Computed values

Si (No. 227), (111) cleavage with Pb replacing Si atoms at the fracture plane, lead sheet concentration 1.95/nm², equivalent to 1 in every 4 primitive planar cells, neutral supercell, split at an interlayer distance of 2.36 Å by DFT-r2SCAN (remark: on a k-mesh that may miss the band edges) -> calculated Eg (rigid opening δ = 2.2 Å) 0.00 eV